Calculated properties

| Compound | Space group | Case | Method | Remark | Result |
|---|---|---|---|---|---|
| D019 WIr3 | - | substitutional platinum on the iridium site, substituted fraction x = 1/18 | BEEF-vdW | - | N(E) within ~0.4 eV of EF 0.618 states/eV per atom |
| cubic SnO2 | #205 | substitutional hydrogen on the oxygen site, substituted fraction x = 1/16 | SevenNet-l3i5 (machine-learned potential) | - | substitution energy 3.52 eV |
| Ti3InN | Pm-3m | Cl substituting for N, 25% Cl | HSE06 | doubtful: the cell isn't fully relaxed | calculated HOMO-LUMO gap 0.000 eV |
| ScFe4P2 (100) surface | #136 | film thickness 10.2 Å | MACE-MPA-0 (machine-learned potential) | - | surface energy per unit area 2.20 J/m2 |
| RbLiCrO4 | #159 | substitutional fluorine on the oxygen site (5-fold site), F doping level: 4.17% | r2SCAN+rVV10 | - | total spin magnetic moment of the cell 1 μ_B; largest local magnetic moment (spin contribution) 0.831 μ_B |
| SrCa2LaNi8 | #160 | - | r2SCAN | - | V/N 15.7 A^3/atom |
| Zr6CuTe2 | #157 | substitutional selenium on the tellurium site, substituted fraction x = 1/12 | PBEsol | - | N(E) within ~0.4 eV of EF 0.705 states/eV per atom |
| PbZnTe2 | #156 | - | PBEsol | doubtful: the gap is so narrow that the bands may be crossed or inverted | calculated smallest valence-to-conduction band gap at the same k-point 0.065 eV |
| SrLaPSe | #160 | neutral selenium antisite on the phosphorus site, supercell size: 28 atoms, reference: pure elements | r2SCAN | doubtful | defect formation enthalpy ΔHf -1.39 eV |
| FrCuAs | C2/m | (010) surface, 6.2 Å film | HSE06 | - | E_vac − E_CBM 2.86 eV |
| Li4Sr3Ge2N6 | #12 | neutral nitrogen-site vacancy (4-fold site), 45-atom supercell | DSH | - | calculated largest spacing between adjacent energy levels near the Fermi level 2.083 eV; calculated HOMO-LUMO gap 1.335 eV; total spin magnetic moment of the cell 1 μ_B |
| Ag2Cu3 | #129 | substitutional cadmium on the silver site (13-fold site), substituted fraction x = 1/16 | r2SCAN+rVV10 | - | substitution energy -0.25 eV |
| InGa3Al2N6 | P31m | (10-10) surface, 14.5 Å film | r2SCAN+rVV10 | - | E_vac − E_CBM 3.85 eV |
| ThIrAl (10-10) surface | #189 | film thickness 12.3 Å | HSE06 | - | WF 2.83 eV |
| Y2IrGe (010) surface | #11 | film thickness 8.2 Å | optB88-vdW | - | WF 3.79 eV |
| CaZnP | C2/m | (110) surface, 7.4 Å film | HSEsol | - | E_vac − E_CBM 3.67 eV |